[TASK on r2SCAN geometries] aluminum arsenide in F-43m, (111) intrinsic stacking fault, under 2% compressive biaxial strain in the plane, repeated every 46 Å (remark: not checked against measurements): computed band gap without the fault = 2.271 eV
[HSE06 on r2SCAN geometries] silicon carbide in F-43m, twin lamella with a thickness of 3d (d = interplanar spacing) on (111), both faces together, repeated every 53 Å (remark: not checked against measurements): computed band gap without the fault = 2.226 eV
[HSE06 on r2SCAN geometries] gallium arsenide in P6_3mc, cubic stacking inclusion, four layers thick, on (0001), both faces together, repeated every 59 Å (remark: not checked against measurements): computed band gap without the fault = 1.354 eV
[HSE06 on r2SCAN geometries] ZnS in F-43m, intrinsic stacking fault on (111), under 2% compressive biaxial strain in the plane, repeated every 44 Å (remark: not checked against measurements): computed band gap without the fault = 3.410 eV
[TASK on r2SCAN geometries] silicon in P6_3/mmc, intrinsic I_2 fault on the (0001) plane, repeated every 51 Å (remark: not checked against measurements): computed band gap without the fault = 0.874 eV
[HSE06 on r2SCAN geometries] cadmium selenide in F-43m, twin lamella with a thickness of 3d (d = interplanar spacing) on (111), both faces together, repeated every 53 Å (remark: not checked against measurements): computed band gap without the fault = 1.486 eV
[HSE06 on r2SCAN geometries] boron nitride in F-43m, (111) intrinsic stacking fault, under 2% compressive biaxial strain in the plane, repeated every 48 Å (remark: not checked against measurements): computed band gap without the fault = 5.782 eV
[HSE06 on r2SCAN geometries] AlSb in F-43m, coherent twin boundary on (111), a rotation twin, under 2% tensile biaxial strain in the plane, repeated every 36 Å (remark: not checked against measurements): computed band gap without the fault = 1.442 eV
[r2SCAN] gallium nitride in P6_3mc, Holt-type inversion domain boundary on (10-10), after sliding sideways from the ideal structure, repeated every 30 Å (remark: not checked against measurements): computed band gap without the fault = 2.367 eV
[HSE06 on r2SCAN geometries] InAs in F-43m, antiphase boundary on (110), after sliding sideways from the ideal structure, under 3% tensile strain along the plane's normal, counting the work against that constant stress, repeated every 31 Å (remark: not checked against measurements; the cell has little or no gap): computed band gap without the fault = 0.127 eV
[r2SCAN] zinc oxide in P6_3mc, growth-type intrinsic stacking fault (I1) on (0001), repeated every 50 Å (remark: not checked against measurements): computed band gap without the fault = 1.259 eV
[r2SCAN] cadmium telluride in F-43m, (111) intrinsic stacking fault, repeated every 53 Å (remark: not checked against measurements): computed band gap without the fault = 1.173 eV